Simulation summary

brookite TiO2 in Pbca, +1.2% biaxial strain in the (001) plane / DFT (PBEsol) / longest distance from O to its first shell of neighbours: 2.052 Å / strain normal to the (001) plane: -1.241 %
LaFe4Sb12 in Im-3 / DFT (PBE) / density: 7.783 g/cm³ / mean distance to the nearest neighbour: 2.609 Å / lattice constant a: 9.197 Å / mean distance from the Sb site to its 4 nearest neighbours: 2.786 Å; vs experiment: a = 9.139 Å (filled skutterudite)
melonite (NiTe2) / vdW-DF2 / density of states within about 0.2 eV of the Fermi level: 0.686 states/eV per atom / mean Fermi velocity: 4.498 10⁵ m/s
orthorhombic Mo3SnS8 in Pmm2, (010) biaxial strain, ε_∥ = +2.4%, ε_⊥ = 0 / GFN1-xTB (tight binding) (remark: doubtful: it relaxed to a cell whose proportions differ from the given one's by over 8%) / computed band gap: 0.00 eV
rhombohedral LuGaAl2O6 in R3, +1.2% biaxial strain parallel to (10-10) / CHGNet 0.3.0 (machine-learned potential) / energy relative to the unstrained cell: 2.473 meV/atom / mean in-plane stress, positive in tension: 3.084 GPa
orthorhombic InB3N4 in Imm2, 3 GPa / PBE0@PBE / computed smallest direct gap: 3.081 eV
trigonal GaAl2BN4 in P3m1 / DFT (PBE) / computed band gap: 3.35 eV
AuAg in R-3m / PET-OMAD-S (machine-learned potential) / volume: 16.7 Å³/atom
orthorhombic Si4CGe3 in Amm2 / DFT (PBE) / density of states within about 0.2 eV of the Fermi level: 0.118 states/eV per atom
monoclinic Ga3Al3N5P in Cm, -1.5% biaxial strain parallel to (001) / DFT (PBEsol) (remark: doubtful) / density of states within about 0.4 eV of the Fermi level: 0.023 states/eV per atom
Be2Cd4SeTe5 in Pmm2 / DFT (PBEsol) / energy of formation: -0.35 eV/atom
monoclinic HfSSe in P21/m, +0.8% [001] uniaxial strain / SevenNet-l3i5+D3(BJ) (machine-learned potential) / lowest optical phonon at the zone centre (negative if imaginary): 58.25 cm⁻¹